DFT results

At the r2SCAN+rVV10 level, lithium yttrium selenide (LiYSe2) [P3m1, trigonal] shows a calculated Kane energy at the minimum direct band gap of 0.00 eV.

At the r2SCAN+rVV10 level, potassium tin iodide (K2SnI4) [C2/m, monoclinic] shows a calculated Kane energy at the minimum direct band gap of 1.40 eV.

At the r2SCAN+rVV10 level, CsGaSe2-mC16 shows a calculated Kane energy at the minimum direct band gap of 0.00 eV.